DFT results

At the N12 level, Bi3Te4 in C2/m shows a N(E) within ~0.4 eV of E_F of 0.437 states/eV per atom.